rev-vdW-DF2 with spin-orbit coupling gives a 5-layer stack of BN in Ab Bc Ca Ac Ba stacking (sites lettered from the bottom, anions in capitals) (remark: not checked against measurements) an E_VBM(K) − E_vac (top side) of -5.897 eV, a layer 1 character of the valence-band maximum (bottom layer = 1) of 100 %, a layer 2 character of the valence-band maximum (bottom layer = 1) of 0.00 %, a layer 3 character of the valence-band maximum (bottom layer = 1) of 0.00 %, a layer 4 character of the valence-band maximum (bottom layer = 1) of 0.00 % and a layer 5 character of the valence-band maximum (bottom layer = 1) of 0.00 %.